DFT results

Boltzmann equation in r²SCAN run on Ti2SnO6 in P-31m finished: wave-like tunneling fraction of the lattice thermal conductivity at 300 K from the Boltzmann transport equation with r2SCAN = 7.66 %, ratio of κL in the most conductive direction to that in the least conductive at 300 K (Boltzmann transport, r²SCAN) = 1.04, smallest principal value of the lattice thermal conductivity tensor at 300 K from the Boltzmann transport equation with r²SCAN = 7.93 W/mK, r2SCAN average phonon linewidth-to-frequency ratio at 300 K = 5.5 %, directionally averaged lattice thermal conductivity κL at 300 K from the r2SCAN phonon BTE = 8.17 W/mK
HSE06 run on Mg2MnF6 in P4_2/mnm, #136 finished: calculated minimum vertical gap between the valence and conduction bands = 5.75 eV
r2SCAN run on Ba3RhZn2 in Cmcm, #63 finished: average volume per atom = 33.9 Å^3/atom
r2SCAN run on Li5Sr3Ag2 in P4/mbm, #127 finished: net magnetization = 0.00 μB/atom
r²SCAN+rVV10 run on HoRh3Ge7 in R-3c, #167, (02-21) facet finished: surface energy γ = 1.49 J/m2
Meep, on r²SCAN run on Ti4Ga2CN in P-3m1, #164 finished: wire-grid polarisation extinction ratio for 365 nm light = 28.0 dB, transmission of the wire grid at 365 nm = 65 %
r2SCAN run on MgCr2S4 in C2/m finished: ΔHf = -1.23 eV/atom
r²SCAN+U, with HSE06's ε∞ run on NbVO4 in C2/m finished: static dielectric constant ε0 = 16.0
r2SCAN run on ZrTi2O in Cmmm, #65 finished: imaginary part of the interband dielectric function averaged over 800–2500 nm = 29.3, volume-normalized absorption cross-section of a small spherical particle in water, averaged over λ = 700–1350 nm = 4.21 μm² per μm³, volume-normalized absorption cross-section of a small spherical particle in water, averaged over λ = 400–700 nm = 14.1 μm² per μm³
r2SCAN run on CaPbTi2O6 in Amm2, #38 finished: shear modulus G = 51 GPa, elastic modulus = 130 GPa
r²SCAN+rVV10 run on KSn(SO4)F in P-1, #2 finished: ρ_calc = 3.58 g/cm³, signed distance to the hull of all other phases (positive above) = 71 meV/atom, cohesive energy = 4.39 eV/atom
r²SCAN+rVV10 run on CuGaTeS in I2_12_12_1, #24 finished: shear modulus G = 31 GPa, elastic modulus = 81 GPa